First-principles data

Compound & Theory & Shortest bond from adsorbate O to surface Ir [Å] & Shortest bond from adsorbate C to surface Ir [Å] & O-C bond length within the adsorbate [Å] & Longest C-C bond length within the adsorbate [Å] \\
\hline
cyclo[CH(O)CHCH2CH2CHCH] surface species on iridium (100) & rev-vdW-DF2 & 2.08 & 2.13 & 1.45 & 1.54 \\